First-principles data

α-cristobalite SiO2(101) with 4.9 single silanols per nm², etch step (*O)SiF3 + CH2F2(g) → *OCH2F + SiF4(g) (CH2F2 breaking the last Si-O back bond; once the site has reacted with 2 HF), 1.63 nm² cell by HSE06-D3(BJ)//r2SCAN+rVV10 (remark: not checked against measurements) => reactant adsorption energy (negative if bound) -0.34 eV, overall reaction energy (isolated reactants to isolated products) 0.04 eV, energy of reaction for the most favourable site examined, with reactants and products at infinite separation -0.05 eV, ΔE_rxn from isolated reactants to adsorbed products (before desorption) -0.39 eV, desorption energy E_des of the volatile product 0.42 eV
Si(100)-2×1 with the dangling bond of every dimer atom saturated by one Cl, etch step (*Si)2(*SiCl)Si• + CH3F(g) → (*Si)2(*SiCl)SiF + CH3(g) (the dangling bond taking F from CH3F), 1.18 nm² surface cell by rev-vdW-DF2//r2SCAN+rVV10 (remark: not checked against measurements) => reactant adsorption energy (negative if bound) -0.21 eV, overall reaction energy (isolated reactants to isolated products) -0.70 eV, ΔE_rxn from isolated reactants to adsorbed products (before desorption) -0.81 eV, desorption energy E_des of the volatile product 0.11 eV
β-Si3N4(10-10) with 4.5 NH2 and 4.5 NH per nm², etch step (*N)3Si(NH2) + H2O(g) → (*N)2Si(NH2)(OH) + *NH (H2O breaking the Si-N back bond), 1.32 nm² cell by RPBE//r2SCAN+rVV10 (remark: not checked against measurements) => reactant adsorption energy (negative if bound) -0.21 eV, ΔE_rxn (separated reactants → product, best site found) -0.08 eV
otherwise H-covered Si(001)-2×1, reaction Si3H8(g) → SiH(SiH3)2* + H* (dissociative adsorption; SiH(SiH3)2 goes to the Ge atom and H to the Si atom) at the two atoms of one dimer (bare Si and bare Ge), 2.36 nm² cell by ωB97M-V//r2SCAN+rVV10 (remark: not checked against measurements) => adsorption energy before reaction (negative if bound) -0.76 eV, reaction energy with the separated reactants as the zero of energy, to the product -2.61 eV
GaN(0001), with OH on three in four of the top Ga atoms and H2O on the rest, reaction O-H* + SiMe3(NMe2) → O-SiMe3* + HNMe2 (first ligand exchange), 1.05 nm² surface cell by RPBE//r2SCAN+rVV10 (remark: not checked against measurements; the polar slab has an unscreened field) => adsorption energy before reaction (negative if bound) 0.33 eV, reaction energy ΔE, separated reactants → separated products 0.13 eV, energy of reaction from isolated reactants to adsorbed products, before any product desorbs 0.43 eV, desorption energy E_des (gaseous product) -0.30 eV
4H-polytype SiC(0001) covered by H, reaction NH3(g) + H* → NH2* + H2(g) (exchange with a surface group; the two bonds swap partners) at a surface Si atom, 0.98 nm² surface cell by HSE06-D3(BJ)//r2SCAN+rVV10 (remark: not checked against measurements) => adsorption energy before reaction (negative if bound) -0.12 eV, reaction energy ΔE, separated reactants → separated products -0.45 eV, energy of reaction from isolated reactants to adsorbed products, before any product desorbs -0.51 eV, desorption energy E_des (gaseous product) 0.06 eV